According to HSE, neutral Co on the Sb site in InNiCoSb [#51] (32-atom supercell, referenced to the pure elements) (remark: doubtful: it includes the strain energy of another functional's geometry) has a defect formation energy of 1.4 eV.

At the GGA-PBEsol level, neutral Ti on the Rh site in Rh₂Ti₂Y [#139] (25-atom supercell, referenced to the pure elements) shows a defect formation energy of 2.5 eV.

At the r²SCAN level, a neutral As vacancy in BiSrAsO₅ [#2] (32-atom supercell, referenced to the pure elements) shows a defect formation energy of 8.2 eV.

According to r²SCAN, a neutral C vacancy (site 3 of 4) in ZrHf₂C₃ [#164] (36-atom supercell, referenced to the pure elements) has a defect formation energy of 1.3 eV.